Calculated properties

1. VPt (space group P4/mmm), +3% biaxial strain in the (100) plane: HSE lowest zone-center optical phonon frequency (negative if imaginary) 145.4 cm^-1
2. Y2LuLaO6 (space group Pm), +0.5% [100] uniaxial strain: DD-RSH-CAM computed band gap 6.66 eV
3. Mg2ZrPt3 (space group P4/mmm): HSE (remark: doubtful) D(E) averaged from about 0.2 eV below to about 0.2 eV above EF 0.372 states/eV per atom
4. CuK4RbO2Te (space group P4/mmm), in the RbK4CuO2Se lattice: GGA-PBEsol (remark: without LO-TO splitting) ω_max(Γ) 646 cm^-1
5. Sr3Ba3Se2Te4 (space group C2): GGA-PBEsol bulk modulus K 36 GPa
6. Al2Se2S (space group Cm): r2SCAN+D3(BJ) harmonic mean of the directional hole effective masses 0.911 mₑ
7. NaBO2 (sodium metaborate) (space group I-42d): rSCAN (remark: doubtful) harmonic mean of the directional hole effective masses 1.728 mₑ
8. AlGa2In3P6 (space group P3m1): GGA-PBEsol C13 38.93 GPa, C33 157.6 GPa, C44 31.02 GPa, Voigt-Reuss-Hill Poisson ratio ν_VRH 0.280, empirically predicted hardness HV 5.760 GPa, longitudinal sound velocity vl (polycrystalline) 5.430 km/s
9. Cu3Au-type Cu3Pt, at a pressure of 3 GPa: HSE lowest zone-center optical phonon frequency (negative if imaginary) 143.0 cm^-1
10. Ag2Ni (space group I4/mmm): BEEF-vdW Voigt–Reuss–Hill shear modulus 31.52 GPa, VRH Young's modulus 85.41 GPa, C11 140.6 GPa, C12 64.16 GPa, C13 90.61 GPa, C33 111.2 GPa
11. La2PdCu (space group P4/mmm): GGA-PBEsol (remark: without LO-TO splitting) ω_max(Γ) 112 cm^-1
12. InZnF3 (space group Pm-3m): LDA computed minimum direct band gap 2.811 eV